First-principles data

At the r2SCAN+rVV10 with HSE06 band edges level, hexagonal MgTe(10-10) covered by orthorhombic Nb5B6(010) (remark: this method failed a lab check: a barrier's change between two metals on one substrate) shows an n-type Schottky barrier height of 1.41 eV and a p-type Schottky barrier height of 1.71 eV.

At the r2SCAN with HSE06 band edges level, a CoSn2/Ga2AsSb(001) Schottky contact (remark: this method failed its lab check) shows an n-type Schottky barrier height of 0.19 eV and a p-type Schottky barrier height of 0.23 eV.

According to r2SCAN with HSE06 band edges, an YSe/GaAs(110) Schottky contact (remark: this method failed its lab check) has an n-type Schottky barrier height of 0.86 eV and a p-type Schottky barrier height of 0.37 eV.

According to r2SCAN+rVV10 with HSE06 band edges, rhombohedral InSe(0001) covered by orthorhombic Cr3C2(100) (remark: this method failed a lab check: a barrier's change between two metals on one substrate) has an n-type Schottky barrier height of 0.52 eV and a p-type Schottky barrier height of 0.60 eV.

According to r2SCAN+rVV10 with HSE06 band edges, P-31c Ti6O(0001) on P63/mmc MoS2(0001) (remark: this method failed a lab check: a barrier's change between two metals on one substrate) has an n-type Schottky barrier height of 0.70 eV and a p-type Schottky barrier height of 0.75 eV.

According to r2SCAN+rVV10 with HSE06 band edges, F-43m NiMnSb(110) on P-4m2 InGaP2(100) [zincblende (110)] (remark: this method failed a lab check: a barrier's change between two metals on one substrate) has an n-type Schottky barrier height of 0.68 eV and a p-type Schottky barrier height of 1.10 eV.

At the r2SCAN with HSE06 band edges level, an Er3Si5/Si(100) Schottky contact, with segregated Mo (remark: this method failed its lab check; 4f levels left out) shows an n-type Schottky barrier height of 0.32 eV and a p-type Schottky barrier height of 0.80 eV.

According to r2SCAN with HSE06 band edges, HfC on GaN(0001) (remark: this method failed its lab check) has an n-type Schottky barrier height of 1.10 eV and a p-type Schottky barrier height of 2.05 eV.